DFT results

Formula	Symmetry	Theory	E_f [eV/atom]
LaRhP	P6₃/mmc, No. 194	TM	-1.23
Nb₄Mn	I4/m, No. 87	hybrid DFT (HSE06)	0.30